First-principles data

BCl3 adsorbate on the (0001) surface of α-quartz SiO2 with a geminal silanol coverage of 9.7 per nm², molecular adsorption, coverage 0.70 nm⁻² by RPBE-D3//r²SCAN+rVV10 (remark: the same calculation in r2SCAN+rVV10 missed its lab check) -> adsorption energy, negative when adsorption is favourable -0.42 eV